At the r2SCAN molecular dynamics level, the recoil ejection of Ge from the surface of bare rutile GeO2(110) (kick along the outward normal to the Ge atom, which has 5 Ge-O bonds to the surface and lies 1.48 Å below the highest atom, 1.07 nm² cell at 0 K, one trajectory after a recoil of 15.68 eV) shows a kinetic energy of the Ge along the normal (at 77.42 fs) of 2.92 eV, a kinetic energy of the Ge along the normal (at 95.42 fs) of 2.25 eV and a kinetic energy of the Ge along the normal (at 116.42 fs) of 1.84 eV.